Computed values

* rock-salt InP, indium-site silicon (SiIn), substitution level 1/16: optB88-vdW density of states within about 0.4 eV of the Fermi level 0.498 states/eV per atom
* Au2 Bi3 (space group P6_3/mmc, hexagonal), neutral hydrogen in an interstitial position (H_i), 30-atom supercell: hybrid DFT (HSE06) density of states within about 0.4 eV of the Fermi level 0.319 states/eV per atom
* Se4 Ta1 (space group P4/mcc, tetragonal): DFT (PBEsol) density of states within about 0.2 eV of the Fermi level 0.253 states/eV per atom
* antiperovskite Sc3InN, indium-site palladium (PdIn), 14.3% Pd-doped: hybrid DFT (HSE06) density of states within about 0.4 eV of the Fermi level 0.319 states/eV per atom